Simulation summary

## BaSrAg2Sb2 (P-3m1), neutral Sb vacancy, 24-atom cell
revTPSS results
remark: doubtful: the moment doesn't fit the electron count, so bands are partly filled on this k-mesh
calculated gap between filled and empty levels: 0.000 eV

## rock salt CdSe
r²SCAN results
calculated gap between filled and empty levels: 0.025 eV

## CuB2C8N8, sheet
r²SCAN+D4 results
calculated gap between filled and empty levels: 1.607 eV

## W2Mo2S3Te5 (#156)
r²SCAN0 results
calculated gap between filled and empty levels: 0.188 eV

## β-MoSi2
r²SCAN+rVV10 results
calculated gap between filled and empty levels: 0.156 eV

## Zr2I5Cl (#38), tellurium at the iodine position (site 2 of 3), 20% Te doping
v2-sregTM results
calculated gap between filled and empty levels: 0.000 eV

## ZrRuFeSn (#216), neutral iron-on-tin antisite, 32-atom supercell
r²SCAN+rVV10 results
remark: doubtful: the moment doesn't fit the electron count, so bands are partly filled on this k-mesh
calculated gap between filled and empty levels: 0.000 eV

## Sb2AsS2 (#12), platinum at the antimony position (3-fold site), site fraction 1/12
optB88-vdW results
calculated gap between filled and empty levels: 0.000 eV

## CuInAl4O8 (#216), neutral aluminum vacancy, 28-atom supercell
HSE results
calculated gap between filled and empty levels: 0.000 eV
net spin moment of the cell: 3 μB
largest spin moment on one atom: 0.837 μB

## 2H-CuAlO2 (P63/mmc), Se substituting for Al, 1 in 8
LDA results
calculated gap between filled and empty levels: 0.000 eV

## MgPd3O6 (#65), gold at the palladium position (6-fold site), site fraction 1/12
PBE0 results
calculated gap between filled and empty levels: 1.630 eV
net spin moment of the cell: 1 μB
largest spin moment on one atom: 0.347 μB

## SnGe5 (#1), antimony at the tin position (site 2 of 2), site fraction 1/6
HSE results
calculated gap between filled and empty levels: 0.000 eV